Computed values

Task: estimate the BLYP result for SrMgAuGe2 (space group I-4m2).
Answer: N(E) within ~0.4 eV of E_F 0.240 states/eV per atom

Task: estimate the PBEsol result for BaAlGa2Si (space group I4mm).
Answer: N(E) within ~0.4 eV of E_F 0.289 states/eV per atom, arithmetic mean of the Voigt and Reuss shear moduli 39.70 GPa, Hill Young's modulus E_H 97.61 GPa, C11 95.96 GPa, C12 45.39 GPa and C13 36.12 GPa

Task: estimate the LDA result for LiSe5S3 (space group P1).
Answer: N(E) within ~0.4 eV of E_F 0.255 states/eV per atom and ΔH_mix relative to LiSe8 (C2/m) and LiS8 (C2/m) 24.51 meV/atom

Q: What does optB88-vdW give for Rh2NiAl3 (space group P4/mmm)?
A: The N(E) within ~0.4 eV of E_F is 0.407 states/eV per atom.